## Fe3Ti3O10 (space group Cm)
r²SCAN+U results
maximum local magnetic moment: 3.86 μB
volume magnetization μ_0M: 0.00 T
energy by which FM order is favored over the best competing order: -116 meV per magnetic atom

## YMnCo4 (space group P63mc)
r2SCAN results
maximum local magnetic moment: 3.94 μB
volume magnetization μ_0M: 1.43 T
absolute spin polarisation at the Fermi level: 71 %
energy by which FM order is favored over the best competing order: 115 meV per magnetic atom

## Li2PdF4 (space group I4/mmm)
r2SCAN results
maximum local magnetic moment: 1.24 μB
volume magnetization μ_0M: 0.00 T
energy by which FM order is favored over the best competing order: -347 meV per magnetic atom

## TlMn3O6 (space group Cm)
r²SCAN+U results
maximum local magnetic moment: 3.36 μB
volume magnetization μ_0M: 0.00 T
energy by which FM order is favored over the best competing order: -7 meV per magnetic atom

## AlCrF6 (space group Fm-3m)
r²SCAN+U+rVV10 results
maximum local magnetic moment: 2.40 μB
volume magnetization μ_0M: 0.00 T
energy by which FM order is favored over the best competing order: -1 meV per magnetic atom

## K2Fe2O(AsO4)2 (space group Pnma)
r²SCAN+U results
maximum local magnetic moment: 3.95 μB
volume magnetization μ_0M: 0.00 T
energy by which FM order is favored over the best competing order: -44 meV per magnetic atom

## Cr(OH)Cl2·H2O (space group Cm)
r²SCAN+U+rVV10 results
maximum local magnetic moment: 2.43 μB
volume magnetization μ_0M: 0.34 T
energy by which FM order is favored over the best competing order: 0.8 meV per magnetic atom

## Rb2Mn3Se4 (space group Ibam)
r2SCAN results
maximum local magnetic moment: 4.22 μB
volume magnetization μ_0M: 0.00 T
energy by which FM order is favored over the best competing order: -247 meV per magnetic atom